Simulation summary

diamond(100)-(2×1), with one H on each dimer atom, after adsorbing 4.0 HF per nm², 1.01 nm² cell by HSE06//r²SCAN+rVV10 (remark: a rebuilt layer, which a real surface needn't reach; r2SCAN+rVV10 missed its lab check on level shifts) -> E$_{VBM}$ − E$_{vac}$ for the upper half of the slab -5.73 eV, lowest unoccupied state in the upper half of the slab, referenced to the vacuum level -0.91 eV
the aqueous equilibrium [Mn(C3H3O4)(H2O)4]⁺ ⇌ [Mn(C3H2O4)(H2O)4] + H⁺, ligand, in any protonation state: malonate by LC-ωPBE-D3(BJ)/SMD//B3LYP-D4 with no outer waters and a literature proton hydration energy (remark: the same calculation in ωB97M-V/SMD missed its lab check; the method's mean absolute error on like measurements is 4.1 log units) -> ionisation constant pKa at 25 °C 3.0
OH-terminated α-cristobalite SiO$_{2}$(101) with 4.9 single Si-OH groups per nm², band of the Si-O stretch of O bonded to Mo and Si (mixed with the symmetric Mo-O stretch of O bonded to Mo; Mo-O stretch of O bonded to Mo and Si; one mode per cell) at the reacting site after the step O-SiMe3* + MoO2Cl2 → O-MoO2Cl* + SiMe3Cl (earlier: SiMe3(NMe2) binds at O-H and loses NMe2 as HNMe2), cell area 1.6 nm² by PBEsol (remark: not checked against measurements; the product may have lower forms; rough, from few k-points) -> total in-plane IR intensity per cell (both components added) 120 km/mol
reaction in which HF, acting with the H$_{3}$O⁺ cation, splits the Sn–O bond of SnF$_{3}$–OSi(OH)$_{3}$ (a cluster model of tin silicate) in water, explicit solvation by 3 further H2O, 1 mol/L etchant with its constituents already together, a pathway other than the lowest identified, initiated by coordination of the new group to the metal by PBE0-D3(BJ)/SMD//B3LYP-D4 (remark: this method missed its lab check; the metal has fewer neighbors than in many solids, so may react far more easily than its film; the metal may hold too few waters; ωB97M-V's barriers on metals are below measured ones; forms with a further bridge, which can be much lower, were left out) -> overall free-energy barrier ΔG‡ (25 °C, largest climb from the reactants or any earlier minimum) 52.0 kJ/mol
vacuum-separated Hf$_{0.5}$Zr$_{0.5}$O$_{2}$ (110) slab containing 8 cation planes and constructed from the non-centrosymmetric orthorhombic structure (space group Pca2_1), peroxide-forming O adatoms at a coverage of 1 per 37 Å² on each side, polar axis along [001], Hf and Zr on alternating planes by r²SCAN+rVV10 (remark: not checked against measurements) -> E$_{surf}$ (mean of both faces, relative to the crystal and free O2 at 0 K) 1.95 J m-2, excess energy over the bulk monoclinic (P21/c) polymorph and free O$_{2}$ molecules at 0 K 599.2 meV per cation, E(parent bulk) − E(monoclinic P21/c bulk) 39.3 meV per cation, oxygen adsorption energy E$_{ads}$ per adatom in the peroxo configuration, with respect to the clean film and O$_{2}$ (exothermic if negative) -0.031 eV, magnitude of the vacuum potential step across the slab 0.01 eV, ΔIP vs. bare film (bulk VBM reference, mean of both surfaces) 1.24 eV
aqueous conversion of [Co(SO4)2(H2O)4]⁻ (octahedral, singlet, ligand bound by 2 sulfuryl O) to [Co(SO4)2(H2O)4]⁻ (octahedral, quintet, ligand bound by 2 sulfuryl O), ligand, in any protonation state: sulfate by ωB97M-V/SMD//B3LYP-D4 with no outer waters (remark: not checked against measurements) -> standard ΔG at 25 °C 39.9 kJ/mol
face-centered cubic gold, migration of the Ga$_{\mathrm{Au}}$–V$_{\mathrm{Au}}$ pair, path: the lowest for long-range travel by r2SCAN (remark: a rival form or path lies close; the same calculation in PBEsol missed its lab check) -> activation volume for migration (positive when the barrier increases with pressure) 2.2 Å3, dE_m/dε for in-plane biaxial strain, (111) plane (ε > 0 in tension, min. over orientations) -33 meV/%, dE_m/dε for in-plane biaxial strain, (111) plane (ε > 0 in tension, max. over orientations) 24 meV/%, smallest signed change in migration barrier per unit tensile strain over all orientations, uniaxial stress along [100] -30 meV/%, max. dE_m/dε over orientations (uniaxial stress ∥ [100], tensile ε > 0) 13 meV/%
3R-MoS2 [R3m], Pd on Mo's site by r²SCAN+rVV10 with HSE06 band edges (remark: less sure for a partly filled d or f shell; a lower state may be missing) -> (0/-1) thermodynamic transition level above the valence band edge 0.65 eV, (0/-1) thermodynamic transition level below the conduction band edge 0.78 eV
short-circuited Ru(0001)/Hf$_{0.5}$Zr$_{0.5}$O$_{2}$(100)/Ru(0001) capacitor with a tetragonal (P42/nmc) film, 8 cation planes thick, ordered alloy, clamped to the polar phase's lattice, pseudocubic indices, fourfold axis in the plane along the polar phase's long axis, hcp Ru strained to fit the film, abrupt single-domain model, at the wider of its two interfaces by r²SCAN+rVV10 (remark: not checked against measurements; the electrode is strained by up to 5.9%; the film reconstructed here) -> areal density of contacts between hafnium in the film and ruthenium in the electrode 12.6 per nm², shortest contact distance between film Hf and electrode Ru atoms 3.00 Å, interatomic distance averaged over Hf(film)···Ru(electrode) contacts 3.37 Å
monoclinic ZrO2 [P21/c], Nb on Zr's site next to Sc on Zr's site, charge -1, spin 1/2, about C1 symmetry, nucleus: O with 1 Nb at 2.04 Å and 2 Zr at 2.05 to 2.18 Å, 2.04 Å from the atom with the most spin by DD-PBE0 on HSE06 geometries -> ¹⁷O Fermi contact term 2.20 MHz, anisotropic ¹⁷O hyperfine coupling constant b (A∥ = a + 2b) -3.16 MHz, ¹⁷O quadrupolar coupling constant C$_{Q}$ -1.33 MHz, spin-up minus spin-down electron count in the atom's Voronoi cell 0.027 electrons
gas-phase dissociative ionization e⁻ + SiI(NMe2)2 → SiI(NMe2) + NMe2⁺ (rearranged) + 2 e⁻ by CCSD(T)//ωB97X-D3(BJ) (remark: not checked against measurements) -> thermodynamic threshold energy at 0 K 7.77 eV
the reactant complex of the gas-phase reaction Mo(cyclo[CH2CHCHCHCHCHCH])(CO)2 + Si(OH)3(Si(OH)3) → Mo(cyclo[CH2CHCHCHCHCHCH])(Si(OH)3)2(CO)2, singlet; second reactant: a molecular model of an oxygen vacancy, which is an Si-Si bond; surface modeled: silica by r²SCAN-D4//ωB97X-D3(BJ) (remark: not checked against measurements) -> enthalpy relative to the separated reactants at 298 K -117.1 kJ/mol
the reaction NH3* → NH2* + H* on Al/Ru-terminated RuAl(110) by r²SCAN+rVV10//rev-vdW-DF2 (remark: the same calculation in rev-vdW-DF2 missed its lab check; the slab's lower magnetic state isn't used) -> E$_{TS}$ − E$_{IS}$, with the adsorbed reactant as initial state 1.20 eV, TS energy vs. gas-phase reactant 0.02 eV
TaAs (tantalum arsenide) [I4$_{1}$md], unsupported (001) film with a thickness of 2.34 nm, made, 16-atomic-layer slab, asymmetrically terminated, topmost layer Ta by r2SCAN (remark: not checked against measurements; the relaxation wasn't fully converged; magnetic here, unlike the bulk, perhaps spuriously) -> formation energy per atom relative to the parent bulk crystal at 0 K 0.204 eV atom⁻¹, effective surface energy γ$_{eff}$ at 0 K (excess energy per nominal area) 2.21 J m-2
rupture of the Si–N linkage of Si(NH$_{2}$)F$_{2}$-NHSiH$_{3}$, a molecular model of silicon nitride, by HF together with HCl in aqueous medium, explicit solvation by 3 extra waters, 1 molar etchant in preassociated form, associative channel by ωB97M-V/SMD//B3LYP-D4 (remark: this method missed its lab check) -> electronic energy ΔE of the prereaction complex referenced to the free reactants -53.0 kJ/mol, electronic energy of the first transition state (Si-F bond formation) relative to the separated reactants -52.7 kJ/mol, electronic energy of intermediate 1 (adduct) referenced to the infinitely separated reactants -130.6 kJ/mol, electronic energy of TS2 (2 H transfers) relative to the separated reactants -108.3 kJ/mol, INT2 (adduct) electronic energy relative to infinitely separated reactants -127.4 kJ/mol, electronic energy at the third saddle point (forming Si···O bond) with the separated reactants taken as zero -136.0 kJ/mol
GB diffusion of F in the Σ5 (210)[001] symmetric tilt GB of fcc Rh by r2SCAN (remark: this method missed its lab check) -> segregation energy relative to the most stable site in bulk Rh (negative = favourable) -1.37 eV
clean β-Ga$_{2}$O$_{3}$ (010) surface, ordered monolayer of the alcohol C12H26O (R-OH → RO* + H*, R = dodecyl, H* on a surface anion), molecules packed at 4.37 per nm², 3 to a cell by optB88-vdW on rev-vdW-DF2 geometries (remark: this kind of calculation missed its lab check; such changes were mostly too negative) -> surface-dipole contribution to the work function change on coating (vacuum-level step, no band bending) -1.81 eV
monoclinic hafnia [P2$_{1}$/c], hafnium-site vacancy complexed with an interstitial hydrogen atom, spin magnetic moments of 0 and 1 μB in charge states -1 and -2, respectively, metastable in charge state -2 by DD-r²SCAN (remark: one charge is never the lowest (negative U)) -> (-1/-2) thermodynamic transition level above the valence band edge 2.27 eV, (-1/-2) thermodynamic transition level below the conduction band edge 4.31 eV
antipolar orthorhombic (Pbca) Hf0.5Zr0.5O2 with Al on 12.5% of the cation sites and compensating vacancies on 3.12% of the O sites, clamped to the polar phase's (111) plane at -2% biaxial strain, in its own lowest orientation, one quasi-random Hf14Zr14Al4O62 cell by HSE06 on r²SCAN+rVV10 geometries (remark: not checked against measurements) -> theoretical energy band gap (counting any defect levels) 5.40 eV
W(110) with no preadsorbed species, band of the symmetric W-C stretch of C bonded to O and three W (mixed with the skeletal bend at C bonded to O and three W; one mode per cell) at the reacting site after the step Ru(dmbd)(CO)3 → Ru(dmbd)(CO)2* + CO* (dmbd = 2,3-dimethylbutadiene), cell area 1.1 nm² by rev-vdW-DF2 (remark: the product may have lower forms) -> mean length of the bonds involved in the stretch 2.149 Å
gas-phase proton-transfer reaction ZrCl$_{4}$ + HBr → ZrBrCl$_{3}$ + HCl by r²SCAN-D4//ωB97X-D3(BJ) (remark: the same calculation in ωB97M-V missed its lab check on transition metals' reaction enthalpies) -> 298 K reaction enthalpy 1.5 kJ/mol
4H-silicon carbide [P6$_{3}$mc], magnesium at the silicon position complexed with titanium at the silicon position, both on k sites of Si, spin moment 2 μB in charge state 0 and 1 μB in charge state -1 by HSE06 (remark: the spin is unsure; from an extrapolated curve; such barriers missed their lab check, and real ones can be far lower) -> classical barrier to hole trapping by the defect in charge state -1, from configuration-coordinate curves 0.12 eV
pseudomorphic Si0.5Ge0.5 on Si(001), Ge atom (bonded to 3 Si at 2.42 to 2.49 Å; 2.0 Å from the defect's centre; 0.8 Å into the Si0.5Ge0.5 from the interface) at a Si vacancy (charge -1; spin moment 1 μB; 2.1 Å into the Si0.5Ge0.5 from the interface) in a stack by HSE06 ΔSCF (remark: atoms' shifts narrowly missed their lab check; one small model of the interface; the mean of any spin-split line) -> Ge 2p core-level shift relative to the same atom in the defect-free structure -0.91 eV
isolated niobium adatom on an unsupported 2H-WS$_{2}$ monolayer by r²SCAN+rVV10 (remark: the same atoms are lower as another defect; not checked against measurements) -> neutral defect formation energy referenced to bcc Nb 4.68 eV